Simulation summary

| Formula | Symmetry | System | Functional | Remark | Result |
|---|---|---|---|---|---|
| sperrylite (PtAs2) | - | - | TASK | - | electron effective mass m* 0.12 m_0 |
| monoclinic ordered Zr0.5Ti0.5Ag4 | C2/m | - | EAM (force field) | - | Voigt–Reuss–Hill shear modulus 25.43 GPa; Young's modulus (Voigt–Reuss–Hill average) 70.01 GPa; Γ-point frequency of the computational cell's topmost phonon branch 251.3 cm^-1; E_mix (ref. ZrAg4 and TiAg4, both Immm) -2.109 meV per atom; ν_VRH 0.376; isotropic aggregate VP 3.700 km/s |
| tetragonal InZnSr4 | P4/mmm | (110) face, film thickness 11.2 Å | SOGGA | - | average DOS within approximately ±0.2 eV of the Fermi level 0.885 states/eV per atom |
| rhombohedral Bi6PbPtI12 | R-3 | selenium incorporated on the iodine sublattice (2-fold site), site fraction 1/24 | HSE06+D3(BJ) | - | theoretical maximum bandgap in the neighbourhood of the Fermi energy 1.389 eV; theoretical occupied-unoccupied gap 0.000 eV |
| α-FeSi2 | - | tantalum incorporated on the iron sublattice, site fraction 1/8 | PBEsol | - | average DOS within approximately ±0.4 eV of the Fermi level 0.489 states/eV per atom |
| monoclinic ordered AtBr0.5Cl2.5 | Cm | - | r²SCAN+D3(BJ) | doubtful: it relaxed to a cell whose proportions differ from the given one's by over 8% | static dielectric constant 8.8 |
| orthorhombic CuPdSr2As4 | Amm2 | (110) face, film thickness 7.9 Å | vdW-DF-cx | - | average DOS within approximately ±0.2 eV of the Fermi level 0.448 states/eV per atom |
| AlZn2Cu | - | thin film exposing the (100) face, about 9 Å thick, orientation given in the ordered crystal's axes, with gold in place of the outermost aluminum | HSE06 | - | theoretical band gap 0.00 eV |
| tetragonal FeMnS2 | P-4m2 | - | r²SCAN+D3(BJ) | - | magnetization M 1.80 Bohr magnetons per atom |
| Ca2CuF8 | C2/m | - | r2SCAN | - | magnetization M 0.09 Bohr magnetons per atom |
| monoclinic GaZnMgPN4 | Pc | - | PET-OMAD-S+D3(BJ) (machine-learned potential) | - | bulk modulus 181 GPa |
| monoclinic Na3B20 | P2/m | carbon incorporated on the boron sublattice (site 2 of 6), site fraction 1/40 | r²SCAN+rVV10 | - | ΔE_sub -0.73 eV |
| tetragonal CuAg7 | P4/mmm | - | PBEsol | - | softest optical mode frequency at q = 0 (negative if unstable) 45.12 cm^-1 |
| monoclinic ordered Al0.5In1.5O3 | Cm | - | MACE-MPA-0 (machine-learned potential) | - | heat of formation -1.95 eV/atom |
| tetragonal Zn2PdY3 | P4/mmm | (110) face, film thickness 5.0 Å | r²SCAN+SOC | - | γ_surf 1.17 J/m2 |
| monoclinic AuCsTeSe2 | C2/c | (001) face, film thickness 14.5 Å | OFR2 | doubtful: it includes the strain energy of another functional's geometry | γ_surf 0.13 J/m2 |